Computed values

r2SCAN gives hexagonal ScAgO₂ (scandium silver oxide) (P6₃/mmc) a static dielectric constant κ of 12.2.
PBEsol gives rhombohedral InScO₃ (indium scandium oxide) (R3̄) a static dielectric constant κ of 15.8.
PBEsol gives spinel cadmium aluminate (-0.8% uniaxial strain along [001]) a static dielectric constant κ of 9.4.
PBEsol gives K2NaAlF6 (Fm-3m) (+2% biaxial strain in the (111) plane) a static dielectric constant κ of 8.4.
PBE gives trigonal Br1 Cl2 K3 (P3̄m1) a static dielectric constant κ of 10.1.
PBE+D3(BJ) predicts that WMoTe4 (P-6m2) (remark: doubtful) has a static dielectric constant κ of 18.6.
PBEsol predicts that tetragonal Ge1 O8 Si1 Sn2 (I4̄) has a static dielectric constant κ of 18.8.
As measured, SnO2 (cassiterite, P42/mnm) has a static permittivity of 14 (natural mineral grains). PBEsol predicts that scrutinyite-type tin dioxide (remark: doubtful) has a static dielectric constant κ of 12.9.
PBE predicts that orthorhombic LiC (lithium carbide) (Immm) (-1.5% biaxial strain in the (100) plane) has a static dielectric constant κ of 6.2.
PBE gives trigonal MgZnSe₂ (magnesium zinc selenide) (P3m1) (+2.25% uniaxial strain along [11-20], other dimensions held) a static dielectric constant κ of 9.4.
PBE gives HfC (P63mc) (-0.5% biaxial strain in the (0001) plane) (remark: doubtful) a static dielectric constant κ of 20.7.
Experiment gives unstrained FeS2 (Pa-3) a static permittivity of 26.31 (infrared reflectivity oscillator fit). LDA gives marcasite iron disulfide (Pnnm) (+2% biaxial strain in the (001) plane) (remark: doubtful) a static dielectric constant κ of 29.1.
Measurements on CsI (Pm-3m) find a static permittivity of 6.59. PBEsol gives B1 cesium iodide a static dielectric constant κ of 5.5.
Measurements on unstrained SiC (3C, F-43m) find a static permittivity of 9.7 (300 K). PBEsol gives 3C-silicon carbide (+2.4% uniaxial strain along [001], other dimensions held) a static dielectric constant κ of 10.5.
PBE gives tetragonal LiBeP (lithium beryllium phosphide) (P4/nmm) (+0.5% biaxial strain in the (001) plane) a static dielectric constant κ of 15.6.
PBEsol predicts that monoclinic Y₂ScInN₄ (yttrium scandium indium nitride) (P2/m) (-2.4% biaxial strain in the (001) plane, other dimensions held) (remark: doubtful) has a static dielectric constant κ of 48.8.